Computed values

Calculations on InGaS2 in P-6m2 with r²SCAN yield a calculated electronic band gap of 1.38 eV. With PBEsol, we obtain for TiWO5 in Pm (at 7.5 GPa) a hole eff. mass (directional harmonic avg.) of 1.847 m_e. Calculations on In2TeS in Ima2 with PBE yield a volume of 30.2 Å^3/atom. Calculations on PbFeCO4 in Cmce with PBE+U yield a magnetic moment of 0.00 μB per atom.